Calculated properties

Task: estimate the DFT-HSE06 result for Co on In's site in bixbyite In2O3 [Ia-3] (in its lowest form at each charge) (remark: not checked against measurements).
Answer: transition level above valence band (+1/0) 0.90 eV, pressure coefficient of the transition level's height above the valence band (+1/0) 26 meV/GPa and pressure coefficient of the transition level's depth below the conduction band (+1/0) 11 meV/GPa

Task: estimate the r2SCAN with HSE06 band edges result for a Mo dopant on an Al site (Mo(Al)) in zinc-blende AlP [F-43m] (remark: less sure for a partly filled d or f shell; a charge may not be stable).
Answer: transition level above valence band (0/-1) 2.18 eV and transition level below conduction band (0/-1) 0.10 eV

Q: What does DD-r2SCAN give for antisite Ga on the N sublattice (Ga(N)) in hexagonal GaN (spin magnetic moments of 1 and 2 μB in charge states +3 and +2, respectively, metastable in charge state +2) (remark: one charge is never the lowest (negative U))?
A: The transition level above valence band (+3/+2) is 1.17 eV and the transition level below conduction band (+3/+2) is 2.52 eV.

Task: estimate the DFT-HSE06 result for an Au dopant on a Zr site (Au(Zr)) in zirconium oxide (ZrO2) [Pca21] (remark: spin-orbit coupling matters here, and is left out; less sure for a partly filled d or f shell; a charge may not be stable; the host's gap may be too narrow).
Answer: transition level above valence band (+1/0) 1.41 eV, transition level below conduction band (+1/0) 4.11 eV, transition level above valence band (0/-1) 1.46 eV and transition level below conduction band (0/-1) 4.07 eV

Task: estimate the DFT-r2SCAN result for Re on Si's site in alpha-quartz SiO2 [P3221] (net spin 1 μB at charge +2 and 2 μB at charge +1) (remark: this method missed its lab check).
Answer: transition level above valence band (+2/+1) 0.93 eV and transition level below conduction band (+2/+1) 5.68 eV

Q: What does DFT-r2SCAN give for an interstitial Ag atom (Ag(i)) in beta-Si3N4 [P63/m] (net spin moment: 1 μB for charge 0, 0 μB for charge -1) (remark: this method missed its lab check)?
A: The transition level above valence band (0/-1) is 3.97 eV and the transition level below conduction band (0/-1) is 1.02 eV.

Q: What does DD-PBE0 on r2SCAN geometries give for an extra Tl atom in amorphous SiO2 (mean over cells' lowest sites) (remark: not checked against measurements; a learned potential made the glass; a charge between them is left out, as it didn't stay on the guest)?
A: The transition level above valence band (+3/+1) is 1.18 eV.

Q: What does r2SCAN with HSE06 band edges give for an interstitial Co atom (Co(i)) in indium aluminum nitride (InAl7N8) [Cm] (alloy with an ordered atomic arrangement) (remark: a lower state may be missing; less sure for a partly filled d or f shell; an unsure finite-size correction; the host's gap may be too narrow)?
A: The transition level above valence band (+3/+2) is 0.97 eV and the transition level below conduction band (+3/+2) is 3.56 eV.